NbVPd (P-1, #2) was studied in DFT-r2SCAN, where its elastic stiffness constant C45 equals 23.8 GPa, its elastic stiffness constant C46 equals 0.5 GPa and its elastic stiffness constant C56 equals -2.3 GPa.
HfTaC2 (R-3m, #166) was studied in DFT-r2SCAN, where its electric field gradient V_zz at Hf equals 2.83 ×10²¹ V/m², its η_Q(Hf) equals 0.00, its magnitude of the Hf quadrupole coupling constant equals 230 MHz, its highest nuclear quadrupole resonance frequency of hafnium equals 49.4 MHz, its electric field gradient V_zz at Ta equals -5.03 ×10²¹ V/m² and its η_Q(Ta) equals 0.00.
BaPd6Al12 (R-3m, #166) was studied in DFT-r2SCAN, where its formation enthalpy equals -0.64 eV per atom.
Within r2SCAN+rVV10, Cs4K3BaCl8 (R-3m, #166) is found to have a density of states at the Fermi level of 0.33 per eV per atom.
SmZn (Pm-3m) was studied in DFT-r2SCAN, where its ε_2^inter(0.5 eV) equals 25, its ε_2^inter(0.75 eV) equals 20, its ε_2^inter(1 eV) equals 20, its ε_2^inter(1.25 eV) equals 28, its ε_2^inter(1.5 eV) equals 29 and its ε_2^inter(2 eV) equals 20.
Ag6MnCl12 (R-3, #148) was studied in r2SCAN+U+rVV10, where its mean atomic volume equals 22.6 Å3/atom.
Ce4PuS10 (I4/m, #87) was studied in DFT-r2SCAN, where its hull distance equals 43 meV atom⁻¹, its E_coh equals 5.23 eV per atom, its crystallographic density D_x equals 5.34 g cm⁻³ and its formation energy with SOC equals -1.987 eV per atom.
HfZrC (C2/m, #12) was studied in DFT-r2SCAN, where its mean Hf Bader volume equals 18.8 Å^3, its mean Zr Bader volume equals 16.8 Å^3 and its mean C Bader volume equals 14.8 Å^3.
Within DFT-r2SCAN, NbMnFeGe (F-43m, #216) is found to have an ε_2^inter(0.5 eV) of 66, an ε_2^inter(0.75 eV) of 48, an ε_2^inter(1 eV) of 35, an ε_2^inter(1.25 eV) of 30, an ε_2^inter(1.5 eV) of 28 and an ε_2^inter(2 eV) of 19.
Within DFT-HSE06, Sr3Ca5Mn7FeO24 (Cm) is found to have a theoretical band gap in one spin channel of 2.06 eV.
Within DFT-r2SCAN, Sc3PTe (P21/m, #11) is found to have a Sc 3d PDOS at E_F (states/eV/Sc atom) of 0.77, a P 3p PDOS at E_F (states/eV/P atom) of 0.043, a Te 5s PDOS at E_F (states/eV/Te atom) of 0.005 and a Te 5p PDOS at E_F (states/eV/Te atom) of 0.048.
Within GW (G0W0@r2SCAN), beta-boric oxide is found to have a theoretical smallest direct gap of 12.36 eV, a QP renormalization factor Z_VBM of 0.83 and a Z_CBM of 0.88.
Ti2VGa (P4/mmm, #123) was studied in DFT-r2SCAN, where its product of resistivity and electron mean free path along the least favourable axis equals 15.3 ×10⁻¹⁶ Ω m².
Within DFT-r2SCAN, Ca3Ni2Ge8 (Cmmm, #65) is found to have an ε_2^inter(0.5 eV) of 64, an ε_2^inter(0.75 eV) of 31, an ε_2^inter(1 eV) of 22, an ε_2^inter(1.25 eV) of 21, an ε_2^inter(1.5 eV) of 25 and an ε_2^inter(2 eV) of 23.
La2NiO3F2 (Cccm, #66) was studied in r2SCAN+U, where its magnetization M equals 0.00 μB/atom.
C6H12N2S4 (C2/m, #12) was studied in DFT-HSE06, where its theoretical electronic band gap equals 3.26 eV.
Within DFT-HSE06, YCr(PO4)2 (P-3m1, #164) is found to have a theoretical smallest direct gap of 5.19 eV.
In2CrF5 (C2/m, #12) was studied in r2SCAN+U+rVV10, where its electric field gradient V_zz at In equals 3.64 ×10²¹ V/m², its η_Q(In) equals 0.98, its magnitude of the In quadrupole coupling constant equals 67.9 MHz, its highest nuclear quadrupole resonance frequency of indium equals 10.4 MHz, its electric field gradient V_zz at Cr equals 3.57 ×10²¹ V/m² and its η_Q(Cr) equals 0.29.
Within r2SCAN+rVV10, BiHgO2Br (P21/m, #11) is found to have a mean Bi Bader volume of 21.7 Å^3, a mean Hg Bader volume of 20.0 Å^3, a mean O Bader volume of 13.6 Å^3 and a mean Br Bader volume of 33.3 Å^3.
InGa14Sn (Amm2, #38) was studied in DFT-r2SCAN, where its In 5s PDOS at E_F (states/eV/In atom) equals 0.12, its In 5p PDOS at E_F (states/eV/In atom) equals 0.26, its Ga 4s PDOS at E_F (states/eV/Ga atom) equals 0.085, its Ga 4p PDOS at E_F (states/eV/Ga atom) equals 0.26, its Sn 5s PDOS at E_F (states/eV/Sn atom) equals 0.076 and its Sn 5p PDOS at E_F (states/eV/Sn atom) equals 0.29.
Within r2SCAN shifted to the HSE06 gap, LaCoN3 (P-1, #2) is found to have a theoretical blueshift of the absorption onset from the bandgap of 0.24 eV, an energy at which direct absorption first reaches 10 per micrometre of 2.01 eV, an absorption coefficient at 589 nm from direct transitions of 14 per μm and an ideal solar cell efficiency for a 0.5 μm thick absorber with direct absorption only of 21.2 %.
NbWMo3 (C2/m, #12) was studied in DFT-r2SCAN, where its abs. cross section per particle volume (small sphere in water, 400–700 nm) equals 10 μm²/μm³ and its abs. cross section per particle volume (small sphere in water, 700–1350 nm) equals 4.0 μm²/μm³.
Within r2SCAN+rVV10, Rb2PuS3 (C2/m) is found to have a magnitude of the Pu spin magnetic moment with spin-orbit coupling of 3.87 μB and a total spin moment M_spin with spin–orbit coupling (SOC) of 3.86 μB per formula unit.
Within r2SCAN+rVV10, Ag5PTe2Se4 (Amm2, #38) is found to have an Ag 4d PDOS at E_F (states/eV/Ag atom) of 0.057, a P 3p PDOS at E_F (states/eV/P atom) of 0.020, a Te 5s PDOS at E_F (states/eV/Te atom) of 0.025, a Te 5p PDOS at E_F (states/eV/Te atom) of 0.58 and a Se 4p PDOS at E_F (states/eV/Se atom) of 0.079.